First-principles data

RPBE//rev-vdW-DF2 run on Cl elimination from adsorbed SiCl3OCH3 to adsorbed SiCl2OCH3 on Si-terminated ZrSi2(021) (lattice axes c < a < b) (remark: not checked against measurements; an adsorbed state has a lower form, perhaps behind a barrier) finished: reaction energy with each species adsorbed separately = -1.23 eV
r2SCAN+rVV10//rev-vdW-DF2 run on the reaction CH3CH2OH* → CH3CH2O* + H* on Rh(111) precovered with 9.9 F per nm², 1.01 nm² cell (remark: not checked against measurements; the slab's lower magnetic state isn't used) finished: reaction energy with each species adsorbed separately = 0.76 eV
optB88-vdW//rev-vdW-DF2 run on formation of Al(CH3CH(CH2)CH3)F* and CH3CH(CH2)CH3* from Al(CH3CH(CH2)CH3)2F* on the Ni2Al3(10-11) slab terminated by Al atoms (remark: this method puts whole depositions too far uphill) finished: reaction energy with each species adsorbed separately = -0.12 eV
rev-vdW-DF2//r2SCAN+rVV10 run on Si(110) with a monolayer of H (one on each outermost Si atom), etch step (*Si)(*SiH)SiF2 + HF(g) + HF(g) → (*Si)SiF3 + *SiH2 + HF(g) (HF breaking the Si-Si chain bond, with a second HF as the proton's relay; once the site has reacted with 1 HF), 1.25 nm² cell (remark: not checked against measurements; other bonds change too) finished: reaction energy from separated reactants to separated products = -0.58 eV, reaction energy ΔEr (free reactants to adsorbed products, desorption excluded) = -0.87 eV, desorption energy E_des of the volatile product = 0.29 eV
r2SCAN+rVV10//rev-vdW-DF2 run on reaction SiI* + H* → HI* + Si* on Si/Ti-terminated Ti5Si3(0001) (remark: not checked against measurements; run without spin, with rev-vdW-DF2's change with spin added; the program warned about an electronic state) finished: reaction energy with each species adsorbed separately = 2.18 eV
RPBE//rev-vdW-DF2 run on reaction Ti(N(CH3)2)2Cl* → Ti(N(CH3)2)Cl* + N(CH3)2* on N/Ti-terminated TiN(100) (remark: this method puts whole depositions too far uphill) finished: reaction energy with each species adsorbed separately = 0.52 eV
PBE0-D3(BJ) on r2SCAN+rVV10 geometries run on Si4O5N2 glass, reaction Si-N + HBr → Si-Br + H-N of one molecule with one Si-N bond, at one 1.73 Å bond picked as typical, with the attacked Si bonded to 2 O and 2 N, and the leaving N to 3 Si at angles of 107° and 129° to the bond (remark: the same calculation in r2SCAN+rVV10 missed its lab check on reaction energies; a learned potential made the glass; the attacked bond doesn't fully break) finished: E(product) − E(empty glass) − E(free molecule) = 1.23 eV
optB88-vdW//rev-vdW-DF2 run on surface reaction BF* + H* → HF* + B* on the Pt(111) surface (remark: not checked against measurements) finished: reaction energy with each species adsorbed separately = 2.21 eV
r2SCAN on r2SCAN+rVV10 geometries run on Al3O3N glass, reaction Al-N + H2 → Al-H + H-N of one molecule with one Al-N bond, at one 1.97 Å bond picked as typical, with the attacked Al bonded to 3 O and 2 N, and the leaving N to 4 Al at angles of 88°, 98° and 124° to the bond (remark: the same calculation in r2SCAN+rVV10 missed its lab check on reaction energies; a learned potential made the glass; other bonds change too; the search is unsure in glasses with a metal) finished: E(product) − E(empty glass) − E(free molecule) = 2.21 eV
r2SCAN on r2SCAN+rVV10 geometries run on BPSG with an atomic ratio B:P:Si = 3:2:14 (modeled as Si28B6P4O75), reaction B-O + CH3OH → B-OCH3 + H-O of one molecule with one B-O bond, at one 1.36 Å bond picked as typical, with the attacked B bonded to 3 O, and the leaving O to 1 B and 1 Si at an angle of 139° to the bond (remark: the same calculation in r2SCAN+rVV10 missed its lab check on reaction energies; the glass is a bond-switching model) finished: E(product) − E(empty glass) − E(free molecule) = 0.27 eV
rev-vdW-DF2 run on step N2H4* → NH2NH* + H* on COD-precovered Ru(0001) (1.3 COD/nm²), 1.59 nm² cell, cod: 1,5-cyclooctadiene (remark: not checked against measurements) finished: reaction energy with each species adsorbed separately = -0.80 eV
PBE0-D3(BJ) on r2SCAN+rVV10 geometries run on silicon-rich a-SiN:H ([H] = 13 at.%, cell composition Si52N56H16), reaction Si-Si + NH3 → Si-NH2 + H-Si of one molecule with one Si-Si bond, at one 2.6 Å bond picked for a low transition state, with the attacked Si bonded to 2 N and 2 Si, and the leaving Si to 1 N and 3 Si at angles of 109°, 112° and 126° to the bond (remark: the same calculation in r2SCAN+rVV10 missed its lab check on reaction energies; the glass is a bond-switching model) finished: E(product) − E(empty glass) − E(free molecule) = -0.75 eV